DFT results

Task: estimate the LAK on r²SCAN geometries result for an O atom (bonded to 3 In; 3.68 Å from the defect) at an O vacancy (charge 0; the missing O was bonded to 2 In, 1 Ga and 1 Zn; nearest metals In at 1.4 Å, Ga at 1.7 Å, In at 2.5 Å, Zn at 2.6 Å and In at 3.5 Å) in amorphous oxide with a metal composition of In:Ga:Zn = 10:1:1 (remark: such values missed their lab check; a learned potential made the glass).
Answer: C_Q (e²qQ/h) of ¹⁷O 4.62 MHz

Task: estimate the r²SCAN+rVV10 result for EtOH adsorbed on bare Au(111) (coverage 0.86 per nm², intact) (remark: the real surface's reconstruction is left out).
Answer: net Bader charge of the adsorbate 0.03 e and adsorbate-induced work-function shift, Δφ -0.51 eV

Q: What does rev-vdW-DF2 give for the reaction Rh(Me-amd)(CO)* → Rh(Me-amd)* + CO* on Si-terminated MnP-type RhSi(011) (axes b < a < c) precovered with 15.2 Si per nm² (1.58 nm² cell, Me-amd: N,N'-dimethylacetamidinate) (remark: the barrier may be far too high, as the path may not begin at the reactant's lowest pose; the surface itself rearranges)?
A: The stretched Rh-C bond length in the TS geometry (bond breaking) is 3.03 Å, the abs(ν_imag) at the TS, rigid slab is 125 cm^-1, the net Bader charge on the adsorbate in the activated complex is -1.94 e and the ZPE correction to the forward barrier is -0.04 eV.

Q: What does LAK on r²SCAN geometries give for an O atom (bonded to 1 In and 3 Zn; 3.03 Å from the defect) at an O vacancy with one H 3.6 Å away (charge -1; as H on metal; the missing O was bonded to 2 In and 1 Zn; the metals nearest to the vacant site are Zn at 1.4 Å, Ga at 1.5 Å, In at 2.4 Å, Zn at 2.9 Å and Zn at 3.5 Å) in amorphous InGaZnO4 quenched at 3 K/ps (remark: such values missed their lab check; a learned potential made the glass; metals trap two of the electrons, and in HSE06 such forms are almost never as stable as charge +1)?
A: The C_Q (e²qQ/h) of ¹⁷O is -2.28 MHz.

Q: What does harmonic transition-state theory on RPBE//rev-vdW-DF2 give for the dissociation of adsorbed CH3CH(CH3)OH into adsorbed CH3CH(CH3)O and H on F-precovered Mo(110) (10.7 F atoms per nm²) (1.12 nm² of surface per periodic cell) (remark: the layer has a lower arrangement that the search missed; the barrier may be too high, as the path starts above the reactants' lowest state; any barrier to entering the layer is left out; may be too fast, as any rise to the separated fragments isn't counted)?
A: The log10 of the unblocked reaction probability per gas-surface encounter at 300 °C (no blocking by the layer) is -7.1.

Task: estimate the HSE06 hybrid DFT result for Zr on Al's site next to a vacancy of N in wurtzite AlN in P63mc (charge -1, spin 1/2, about Cs symmetry, nucleus: Al with 4 N at 1.87 to 1.90 Å, 5.3 Å from the atom with the most spin, mean of 2 alike) (remark: the isotropic part lacks core polarization).
Answer: principal ²⁷Al hyperfine coupling of smallest magnitude 25.8 MHz, intermediate-magnitude principal value of the ²⁷Al hyperfine tensor 26.0 MHz and aluminum-27 A-tensor principal value with the largest magnitude 31.4 MHz

Task: estimate the LDA on r²SCAN+rVV10 geometries result for a polar o-phase (Pca21) ZrO2 (010) film with 6 layers of metal ions and vacuum on both sides (27 Å² surface cell with 1 O chemisorbed on each side in a peroxide configuration, polar along [001]) (remark: not checked against measurements; the bare film is only metastable).
Answer: adsorption energy per O atom as peroxide, relative to the bare film and O2 (negative if favorable) -0.023 eV

Task: estimate the rev-vdW-DF2//r²SCAN+rVV10 result for the ligand transfer F* + NbCl5 → Cl* + NbFCl4, which hands Cl to a top Ga atom (originally bonded to 5 F) on GaF3(01-12) slab at its fivefold-coordinated site (simulation cell with a 2.01 nm² cross-section parallel to the surface) (remark: r2SCAN+rVV10 missed its lab check on barriers; a lower path may exist; no saddle was found; the ligand ends on another atom).
Answer: ΔE‡ relative to the adsorbed state 0.98 eV

Task: estimate the LAK on r²SCAN geometries result for GaSb (F-43m) at a substitutional C doping level of 2.7×10²⁰ cm⁻³ (Sb-site dopant fraction x = 1.56%) (regular array of uncharged dopant atoms, r2SCAN+rVV10-optimized cell of the undoped host, spin-orbit effects omitted) (remark: not checked against measurements).
Answer: EV(doped) − EV(undoped) with the host cores aligned 0.007 eV, band-unfolding weight of the VBM state 98 %, C share of the VB edge 0.6 %, shift of the conduction band minimum on doping, referenced to the host atomic cores -0.109 eV, remaining spectral weight at the bottom of the conduction band 90 % and C-projected weight of the conduction-band edge 2.1 %

Task: estimate the rev-vdW-DF2//r²SCAN+rVV10 result for the etch step *TaOCl2 + *Cl → TaOCl3(g) (the Ta is an adatom, and takes Cl from the terrace) on Ta(110) bearing 3.3 terrace Cl per nm² (simulation cell with a 1.23 nm² cross-section parallel to the surface) (remark: not checked against measurements).
Answer: activation barrier 0.81 eV, energy barrier of the back reaction from an intermediate 0.21 eV and overall activation barrier including product desorption (maximum energy increase from any state to a subsequent one) 4.39 eV

Task: estimate the ωB97M-V//ωB97X-D3(BJ) result for gaseous Ge(MeCp) (name: (methylcyclopentadienyl)germanium) (remark: not checked against measurements).
Answer: adiabatic electron affinity (anion optimises to a rearranged structure) 0.54 eV

Q: What does r2SCAN meta-GGA give for the recoil ejection of Ti from the surface of fluorinated anatase TiO2(001), with 4.7 terminal F per nm² (kick along the outward normal to the Ti atom, which has 5 Ti-O bonds to the surface and lies 1.67 Å below the highest atom, 1.28 nm² cell at 0 K) (remark: not checked against measurements; the free atom's calculated spin isn't the real one's)?
A: The unrelaxed removal energy of neutral Ti (all atoms fixed) is 21.83 eV.

Task: estimate the r²SCAN ΔSCF on r²SCAN+rVV10 geometries result for a surface Zn atom (bonded to 3 O, and to S of the adsorbate; 0.1 Å above the adsorbate-free surface's top heavy atom; Zn-O 1.96 to 2.09 Å, Zn-adsorbate S 2.34 Å) beside reacted H2S (split into SH (on Zn) and H (on O)) on bare (10-10) facet of hexagonal wurtzite ZnO (adsorbed at an areal density of 0.75/nm²) (remark: its lab check passed, but had no case like this; other products may be lower).
Answer: Zn 2p3/2 CLS relative to the substrate component 0.81 eV, initial-state contribution to the substrate-referenced zinc 2p3/2 binding-energy shift 0.79 eV and final-state contribution to the Zn 2p3/2 core-level shift relative to the substrate peak 0.02 eV

Q: What does ωB97X-D3(BJ) give for the gas-phase ligand exchange HfF4 + Al(N(CH3)2)3 → Hf(N(CH3)2)F3 + Al(N(CH3)2)2F?
A: The 298 K reaction entropy at 1 bar is 42.2 J/(mol K) and the ΔZPE_rxn is -0.6 kJ/mol.

Task: estimate the RPBE on r²SCAN geometries result for Al-site Ti (Ti_Al) in OsAl in Pm-3m, no. 221 (rich limits from the elemental reference phases or the onset of spontaneous vacancy formation, neglecting secondary compound phases) (remark: not checked against measurements).
Answer: solution energy of Ti under Os-rich conditions, relative to bulk Ti -1.58 eV and solution energy of Ti under Al-rich conditions, relative to bulk Ti -0.85 eV

Task: estimate the r2SCAN meta-GGA result for an O atom (bonded to 3 In and 1 Zn; 3.23 Å from the defect) at an O vacancy (charge +2; the missing O was bonded to 3 In; nearest metals In at 2.3 Å, In at 2.5 Å, In at 3.2 Å, In at 3.6 Å and In at 3.7 Å) in amorphous ternary oxide containing indium and zinc in a mole ratio of 5 to 1 (remark: such values missed their lab check; a learned potential made the glass; includes a lasting rearrangement of the glass).
Answer: C_Q (e²qQ/h) of ¹⁷O 2.28 MHz and electric field gradient asymmetry parameter 0.69

Q: What does r²SCAN+rVV10 with HSE06 band edges give for Pt on Sb's site in rhombohedral Sb2Te3 in R-3m (remark: an unsure finite-size correction; spin-orbit coupling matters here, and is left out; less sure for a partly filled d or f shell; a lower state may be missing; this method missed its lab check)?
A: The ε(+/-) − Ev is 0.18 eV and the Ec − ε(+/-) is 0.26 eV.

Q: What does HSE06 on r²SCAN geometries give for an In atom (bonded to 6 O; 3.56 Å from the defect) at an O vacancy (charge +2; the missing O was bonded to 3 In and 1 Ga; nearest metals In at 2.2 Å, In at 2.3 Å, Ga at 2.4 Å, In at 2.5 Å and In at 3.3 Å) in amorphous oxide with a metal composition of In:Ga:Zn = 2:1:1 (remark: such values missed their lab check, which had only other elements; a learned potential made the glass; the sign means little, as η is near 1)?
A: The quadrupole coupling constant C_Q of ¹¹⁵In is 235 MHz.

Q: What does DFT (PBEsol) give for polar orthorhombic HfO2 (space group 29) with cation-site Ba at 6.25% and compensating O vacancies on 3.12% of the O sublattice (one Hf30Ba2O62 quasi-random supercell as a single-domain (001) film, equibiaxial strain of -2%, Voigt axes set with 1 on the long axis and 3 on the polarization vector counted from the fluorite structure) (remark: not checked against measurements)?
A: The d33,f along the film normal is -2.64 pm/V.

Q: What does PBEsol on rescaled r²SCAN geometries give for an unsupported (112) film with a thickness of 1.09 nm, made of NbP in I41md, no. 109 (10-atomic-layer slab with inequivalent surfaces, ordered O overlayer adsorbed on the Nb-terminated top at a coverage of 3.4 atoms nm⁻², current in the [11-1] direction at 300 K) (remark: not checked against measurements)?
A: The ballistic conductance per unit width is 2.29 G₀/nm, the ballistic conductance per unit cross-sectional area is 0.164 ×10¹⁵ S/m², the (G_bal/A)/(G_bal/A)_bulk is 4.25 and the conductivity relative to bulk at the same constant relaxation time is 2.28.

Task: estimate the r²SCAN with HSE06 band edges result for Al-site Rh (Rh_Al) in luzonite Ga0.75Al0.25As (ordered alloy) (remark: less sure for a partly filled d or f shell; a lower state may be missing; a charge may not be stable).
Answer: ε(+/0) − Ev 0.65 eV, Ec − ε(+/0) 1.02 eV, ε(0/-) − Ev 0.77 eV and Ec − ε(0/-) 0.90 eV

Task: estimate the HSE06 ΔSCF on r²SCAN+rVV10 geometries result for a surface Si atom (bonded to 3 N, and to I of the adsorbate; 0.4 Å below the adsorbate-free surface's top heavy atom; one of 2 alike) beside intact adsorbed SiH2I2 on bare β-Si3N4(0001) (coverage 0.67 per nm²) (remark: its lab check passed, but had no case like this; the surface is metastable, as it has a lower form; at best metastable, as a reacted form is lower).
Answer: EB(Si 2p3/2) (adsorbate-free surface E_vac = 0, calibrated to one experimental line) 107.00 eV and Si 2p3/2 CLS relative to the substrate component 0.19 eV

Q: What does DFT (PBEsol) give for Hf0.5Zr0.5O2:Ca,Ta (6.25 and 12.5 cat%, respectively) in the monoclinic P21/c phase (zero external stress, random alloy modelled by one Hf13Zr13Ta4Ca2O64 SQS) (remark: not checked against measurements)?
A: The ε∞ (mean) is 5.16.

Q: What does HSE06 hybrid DFT give for P-site Ga (Ga_P) in zincblende InP in F-43m, no. 216 (charge +3, spin 1/2, about Cs symmetry, nucleus: P with 4 In at 2.56 to 2.59 Å, 3.21 Å from the atom with the most spin, mean of 2 alike) (remark: this charge is never the stable one; the isotropic part lacks core polarization)?
A: The isotropic ³¹P hyperfine coupling constant is 117 MHz and the dipolar ³¹P hyperfine coupling T (A∥ = A_iso + 2T) is 29.0 MHz.

Task: estimate the r²SCAN+rVV10 result for the band of the symmetric Ru-C stretch of CH3 bonded to three Ru (one mode per cell) at the reacting site before the step Me* → CH2* + H* (earlier: Me is adsorbed alone) on clean Ru(0001) (cell covering 1.0 square nanometres) (remark: not checked against measurements).
Answer: per-cell infrared absorption intensity for light polarized normal to the surface 0.2 km/mol

Q: What does r2SCAN meta-GGA give for one impact of a neutral 5 eV Cl atom on freestanding 1L h-BN (incident along the normal, on a line that passes 0.71 Å from B at the top and 0.73 Å from N at the top, slab at 0 K, at the moment of the greatest force on the projectile) (remark: not checked against measurements; one trajectory, not a mean)?
A: The E_pot − E_pot(slab at rest, projectile at ∞) is 2.70 eV.

Task: estimate the LAK ΔSCF on r²SCAN geometries result for a metal with a share of the trapped electrons at interstitial H (charge -1; with two electrons trapped on metals) in amorphous oxide with a metal composition of In:Ga:Zn = 5:1:6 (remark: not checked against measurements; a learned potential made the glass; most sites may ionize in a larger cell; some sites aren't minima in HSE06; most sites include a lasting rearrangement of the glass; most sites are probably less stable than at charge +1).
Answer: 1σ spread of the In 3d core-level binding-energy shift over 34 sites where that atom is In 0.19 eV and 1σ spread of the Zn 2p core-level binding-energy shift over 12 sites where that atom is Zn 0.26 eV

Task: estimate the r2SCAN meta-GGA result for Ga-site Mg complexed with Ga-site Si (Mg_Ga–Si_Ga) in beta-Ga2O3 in C2/m, no. 12 (charge 0, at a 6-fold site of Ga and a 4-fold site of Ga, C1 symmetry, local vibrational mode: the highest of 4, mainly a stretch of O-Si) (remark: its lab check passed, but had no case like this).
Answer: harmonic frequency 931 cm^-1, ω_harm (defect ²⁸Si → ³⁰Si) 919 cm^-1 and ω_harm (¹⁶O→¹⁸O, one O at 1.63 Å from defect Si) 907 cm^-1

Task: estimate the r²SCAN+rVV10//rev-vdW-DF2 result for the bond scission of adsorbed CH2CH2NCH2 that gives C2H4* and CH2N* on the Al-terminated (10-11) surface of Ni2Al3 (remark: the same calculation in rev-vdW-DF2 missed its lab check).
Answer: activation energy (Ea) relative to the adsorbed reactant state 1.02 eV

Task: estimate the PBEsol ΔSCF on r²SCAN geometries result for Ga-site Mg complexed with As-site Se (Mg_Ga–Se_As) in zincblende GaAs (charge 0, atom: Se with 3 Ga at 2.52 to 2.53 Å and 1 Mg at 2.59 Å, part of the defect) (remark: such values missed their lab check, which had only other elements; one k-point can split like atoms by about 0.3 eV).
Answer: Se 3d binding energy minus that of selenium substituting for arsenic in charge state +1 -0.37 eV

Task: estimate the ωB97M-V//r²SCAN+rVV10 result for the etch reaction SnF4(s) + CH3CN(g) → SnF4(CH3CN)(g) of bulk SnF4 in I4/mmm (remark: only r2SCAN+rVV10 has a lab check's verdict).
Answer: ΔE_rxn per atom removed (overall reaction) 1.16 eV

Q: What does rev-vdW-DF2 give for the band of the symmetric Si-C stretch of CH3 bonded to Si (mixed with the Si-O stretch of O bonded to C and Si; motion of the slab's own bonds; one mode per cell) at the reacting site after the step O-H* + SiMe3(OMe) → O-SiMe2(OMe)* + CH4 on α-cristobalite SiO2(101) slab bearing 4.9 single silanols (≡Si-OH) per square nanometer of surface (cell covering 1.6 square nanometres) (remark: the product may have lower forms)?
A: The average interatomic distance in the bonds that stretch is 1.857 Å.